LDA gives NiCdC2O6 (R-3, no. 148) (+1% biaxial strain in the (0001) plane) a largest local magnetic moment (spin contribution) of 1.561 μB. HSE06 gives ScFe2MoN (P4/mmm, no. 123) (remark: not the ground state) a largest local magnetic moment (spin contribution) of 2.618 μB. HSE06 gives IrLu2MgO6 (R-3, no. 148) a largest local magnetic moment (spin contribution) of 0.579 μB. DD-RSH-CAM predicts that ErLuV2O8 (I-4) has a largest local magnetic moment (spin contribution) of 2.953 μB.